DFT results

1. Hf₂Zn (#139), Ta substituting for Hf (TaHf), 1 in 18: DFT-HSE06 DOS within ~0.4 eV of E_F 0.505 states/eV per atom
2. HfO₂ (#12): DFT-r2SCAN calculated electronic band gap 5.10 eV; vs expt.: HfO2 (amorphous): band gap = 5.7 eV (electron energy loss spectroscopy)